{"formula": "amorphous Si37Sr35Al19Ti9 oxide", "xc": "HSE06", "remark": "a learned potential made the glass", "computed gap with tail states [eV]": 5.126}
{"formula": "non-crystalline Si₀.₇₂Mg₀.₂₈O₀.₉₇N₀.₅", "xc": "HSE06", "remark": "a learned potential made the glass", "computed gap with tail states [eV]": 4.343}
{"formula": "non-crystalline Si₀.₈₂Al₀.₁₈O₁.₃₄N₀.₃₈", "xc": "HSE06", "remark": "a learned potential made the glass", "computed gap with tail states [eV]": 5.149}
{"formula": "non-crystalline (SiO₂)₀.₇₅(La₂O₃)₀.₁₃₁(Y₂O₃)₀.₁₁₉", "xc": "HSE06", "remark": "a learned potential made the glass", "computed gap with tail states [eV]": 5.755}
{"formula": "non-crystalline (Al₂O₃)₀.₃₃₃(SiO₂)₀.₆₆₇", "xc": "HSE06", "remark": "a learned potential made the glass", "computed gap with tail states [eV]": 5.655}
{"formula": "non-crystalline (SiO₂)₀.₅₂(MgO)₀.₄₈", "xc": "HSE06", "remark": "a learned potential made the glass", "computed gap with tail states [eV]": 5.493}
{"formula": "non-crystalline Si₀.₇₉Mg₀.₂₁O₁.₃N₀.₃₃", "xc": "HSE06", "remark": "a learned potential made the glass", "computed gap with tail states [eV]": 4.565}
{"formula": "non-crystalline (SiO₂)₀.₈₆₄(Al₂O₃)₀.₁₃₆", "xc": "HSE06", "remark": "a learned potential made the glass", "computed gap with tail states [eV]": 5.851}
{"formula": "melt-quenched amorphous aluminum silicon oxide (Si/(Al+Si) = 0.44)", "xc": "HSE06", "remark": "a learned potential made the glass", "computed gap with tail states [eV]": 5.693}
{"formula": "non-crystalline Si₀.₅₃Ta₀.₄₁Ti₀.₀₆O₁.₉₂N₀.₁₉", "xc": "HSE06", "remark": "a learned potential made the glass", "computed gap with tail states [eV]": 3.576}
{"formula": "amorphous Si86Sc14 oxide", "xc": "HSE06", "remark": "a learned potential made the glass", "computed gap with tail states [eV]": 5.824}
{"formula": "non-crystalline Si₀.₇₅Mg₀.₁₆Sc₀.₀₉O₁.₂₈N₀.₃₄", "xc": "HSE06", "remark": "a learned potential made the glass", "computed gap with tail states [eV]": 4.451}
{"formula": "non-crystalline (Al₂O₃)₀.₅₃₈(SiO₂)₀.₃₆₉(TiO₂)₀.₀₉₂", "xc": "HSE06", "remark": "a learned potential made the glass", "computed gap with tail states [eV]": 4.746}
{"formula": "non-crystalline Al₀.₄₆Si₀.₄₅Sr₀.₀₉O₁.₄₉N₀.₁₃", "xc": "HSE06", "remark": "a learned potential made the glass", "computed gap with tail states [eV]": 4.970}
{"formula": "non-crystalline Si₀.₅₅Y₀.₄₅O₁.₃₁N₀.₃₁", "xc": "HSE06", "remark": "a learned potential made the glass", "computed gap with tail states [eV]": 4.852}
{"formula": "non-crystalline (SiO₂)₀.₈₉(MgO)₀.₁₁", "xc": "HSE06", "remark": "a learned potential made the glass", "computed gap with tail states [eV]": 5.892}
{"formula": "non-crystalline (SiO₂)₀.₇₆₆(La₂O₃)₀.₁₄₃(TiO₂)₀.₀₉₁", "xc": "HSE06", "remark": "a learned potential made the glass", "computed gap with tail states [eV]": 5.124}
{"formula": "amorphous Si63Al37 oxynitride with 27% N", "xc": "HSE06", "remark": "a learned potential made the glass", "computed gap with tail states [eV]": 4.727}
{"formula": "non-crystalline Si₀.₇₁Y₀.₁₃Al₀.₀₉Ti₀.₀₇O₁.₇₅N₀.₀₉", "xc": "r²SCAN", "remark": "a learned potential made the glass", "computed gap with tail states [eV]": 3.173}
{"formula": "non-crystalline O₆₀La₄₀", "xc": "HSE06", "remark": "a learned potential made the glass", "computed gap with tail states [eV]": 4.76}
{"formula": "non-crystalline Si₀.₅₁Sr₀.₂₃Sc₀.₂Ti₀.₀₆O₁.₃₄N₀.₂₂", "xc": "HSE06", "remark": "a learned potential made the glass", "computed gap with tail states [eV]": 4.399}
{"formula": "non-crystalline Si₀.₈₇Al₀.₁₃O₁.₄₃N₀.₃₄", "xc": "HSE06", "remark": "a learned potential made the glass", "computed gap with tail states [eV]": 5.170}
{"formula": "non-crystalline O₆₆.₆₇Sn₃₃.₃₃", "xc": "HSE06", "remark": "a learned potential made the glass", "computed gap with tail states [eV]": 2.31}
{"formula": "non-crystalline Al₀.₅₄Si₀.₄₆O₀.₉₄N₀.₅₃", "xc": "HSE06", "remark": "a learned potential made the glass", "computed gap with tail states [eV]": 4.291}